PET-MAD-S 1.6 (machine-learned potential) run on CsBrF₂ (No. 194) finished: c11 = 23.21 GPa, c12 = 14.74 GPa, c13 = 12.58 GPa, c33 = 13.37 GPa, c44 = -2.35 GPa
HSE06 run on InB₂P₃ (No. 156) (remark: doubtful: the cell is unstable against strain in DFT) finished: c11 = 223.3 GPa, c12 = 68.05 GPa, c13 = 2.56 GPa, c33 = 26.36 GPa, c44 = -14.39 GPa
PET-OMat-S (machine-learned potential) run on AlScGa (P63/mmc) finished: c11 = 73.44 GPa, c12 = 106.8 GPa, c13 = 33.59 GPa, c33 = 159.8 GPa, c44 = 13.70 GPa
MACE-MPA-0 (machine-learned potential) run on Cu2Ta3 (P-3m1) finished: c11 = 188.9 GPa, c12 = 201.8 GPa, c13 = 127.0 GPa, c33 = 276.6 GPa, c44 = 30.01 GPa
PET-OMAD-S (machine-learned potential) run on Lu2SbTe (P4/mmm) finished: c11 = 64.07 GPa, c12 = 83.14 GPa, c13 = 16.98 GPa, c33 = 134.4 GPa, c44 = -8.33 GPa
PBEsol run on Ta₂WTi₂C₅ (No. 156) (remark: doubtful: the cell is unstable against strain in DFT) finished: c11 = 504.3 GPa, c12 = 169.9 GPa, c13 = 140.6 GPa, c33 = 719.5 GPa, c44 = -195.9 GPa
PET-MAD-S 1.6 (machine-learned potential) run on In₄PbS₃ (No. 139) finished: c11 = 102.4 GPa, c12 = 24.30 GPa, c13 = 28.70 GPa, c33 = 121.6 GPa, c44 = -15.77 GPa
PBEsol run on TiRhIrIn (No. 216) (remark: doubtful: the cell is unstable against strain in DFT) finished: c11 = 142.8 GPa, c12 = 248.7 GPa, c44 = 75.97 GPa
PBEsol run on K₃NbS₄ (No. 217) (remark: doubtful: the cell is unstable against strain in DFT) finished: c11 = 45.42 GPa, c12 = 4.31 GPa, c44 = -6.71 GPa
PBEsol run on NaAlS₂ (No. 115) finished: c11 = 95.81 GPa, c12 = 10.51 GPa, c13 = 32.69 GPa, c33 = 82.67 GPa, c44 = -0.21 GPa
PET-MAD-S 1.6 (machine-learned potential) run on AlPt₂Zn₂Ga₂ (No. 166) (remark: doubtful: the cell is unstable against strain in DFT) finished: c11 = 127.0 GPa, c12 = 218.5 GPa, c13 = 69.55 GPa, c33 = 152.7 GPa, c44 = -67.55 GPa
PET-OMat-S (machine-learned potential) run on CaAgSiGe₂ (No. 107) finished: c11 = 58.80 GPa, c12 = 79.63 GPa, c13 = 55.00 GPa, c33 = 94.77 GPa, c44 = 21.19 GPa
PBEsol run on NaBrF₂ (No. 194) (remark: doubtful: the cell is unstable against strain in DFT) finished: c11 = 36.76 GPa, c12 = 13.12 GPa, c13 = 20.08 GPa, c33 = 70.09 GPa, c44 = -5.34 GPa
HSE06 run on Ge₂N₂S (No. 139) (remark: doubtful: the cell is unstable against strain in DFT) finished: c11 = 169.4 GPa, c12 = 232.7 GPa, c13 = 38.60 GPa, c33 = 365.5 GPa, c44 = 32.29 GPa
PBEsol run on ZnPb₃S₃Se (No. 160) (remark: doubtful: the cell is unstable against strain in DFT) finished: c11 = 66.61 GPa, c12 = 71.73 GPa, c13 = 52.03 GPa, c33 = 96.86 GPa, c44 = 29.24 GPa
MACE-MPA-0 (machine-learned potential) run on TaIrNiAl (R3m) (remark: doubtful) finished: c11 = 191.4 GPa, c12 = 234.0 GPa, c44 = 76.44 GPa, maximum phonon frequency at Γ (simulation cell) = 277.4 1/cm
MACE-MPA-0 (machine-learned potential) run on In2Ge2Te7 (Fd-3m) finished: c11 = 24.11 GPa, c12 = 42.73 GPa, c44 = -5.16 GPa
PET-OMat-S (machine-learned potential) run on CaSnAs₂ (No. 122) (remark: doubtful: the cell is unstable against strain in DFT) finished: c11 = 81.86 GPa, c12 = 38.84 GPa, c13 = 30.91 GPa, c33 = 22.41 GPa, c44 = 13.36 GPa
PET-OMat-S+D3(BJ) (machine-learned potential) run on AgSnSb (No. 216) finished: c11 = 90.23 GPa, c12 = 56.20 GPa, c44 = -3.28 GPa
PET-MAD-S 1.6 (machine-learned potential) run on Na2Mg2PBi (P4mm) finished: c11 = 69.60 GPa, c12 = 2.34 GPa, c13 = 4.24 GPa, c33 = 23.32 GPa, c44 = 0.04 GPa
GAM run on vanadium hemicarbide (No. 166) (remark: doubtful: the cell is unstable against strain in DFT) finished: c11 = 340.6 GPa, c12 = 134.4 GPa, c13 = 148.9 GPa, c33 = 346.4 GPa, c44 = -81.65 GPa
HSE06 run on MnFeAl (No. 129) (remark: doubtful) finished: c11 = 121.5 GPa, c12 = 39.77 GPa, c13 = 18.31 GPa, c33 = 9.99 GPa, c44 = 98.37 GPa
HSE06 run on HfNbIn (I4mm) (remark: doubtful: the cell is unstable against strain in DFT) finished: c11 = 88.39 GPa, c12 = 220.5 GPa, c13 = 94.11 GPa, c33 = 184.6 GPa, c44 = 94.62 GPa
PBEsol run on ZnIn₄Sb₄S (No. 160) (remark: doubtful: the cell is unstable against strain in DFT) finished: c11 = 42.77 GPa, c12 = 60.79 GPa, c13 = 26.57 GPa, c33 = 82.31 GPa, c44 = 16.35 GPa
PBEsol run on K2CdSiSe4 (I-4) finished: c11 = 54.23 GPa, c12 = 20.00 GPa, c13 = 18.41 GPa, c33 = 21.91 GPa, c44 = 10.59 GPa
PET-MAD-S 1.6 (machine-learned potential) run on TiZrTa₂Ge₂ (No. 107) finished: c11 = 156.7 GPa, c12 = 161.0 GPa, c13 = 68.76 GPa, c33 = 287.2 GPa, c44 = 61.34 GPa
PBEsol run on LaTi₅Al₄ (No. 123) (remark: doubtful: the cell is unstable against strain in DFT) finished: c11 = 47.33 GPa, c12 = 135.7 GPa, c13 = 77.47 GPa, c33 = 126.6 GPa, c44 = 53.04 GPa
SevenNet-0 (machine-learned potential) run on Ti₄WCo₅ (No. 123) finished: c11 = 175.2 GPa, c12 = 175.1 GPa, c13 = 173.2 GPa, c33 = 200.8 GPa, c44 = 25.99 GPa
PET-OMAD-S (machine-learned potential) run on Y₂IrSi₂ (No. 127) (remark: doubtful: the cell is unstable against strain in DFT) finished: c11 = 106.4 GPa, c12 = 214.2 GPa, c13 = 68.38 GPa, c33 = 211.1 GPa, c44 = 88.26 GPa
PBEsol run on Mg2HgO3 (P4/nmm) (remark: doubtful: the cell is unstable against strain in DFT) finished: c11 = 243.9 GPa, c12 = 94.78 GPa, c13 = 63.58 GPa, c33 = 127.7 GPa, c44 = -36.28 GPa
SevenNet-l3i5 (machine-learned potential) run on ZnHfN₂ (No. 166) finished: c11 = 395.6 GPa, c12 = 193.4 GPa, c13 = 134.6 GPa, c33 = 280.2 GPa, c44 = 6.61 GPa
PET-MAD-S 1.6+D3(BJ) (machine-learned potential) run on Li₂AlF₅ (No. 123) (remark: doubtful: the cell is unstable against strain in DFT) finished: c11 = 92.57 GPa, c12 = 3.76 GPa, c13 = 5.85 GPa, c33 = 201.2 GPa, c44 = -66.11 GPa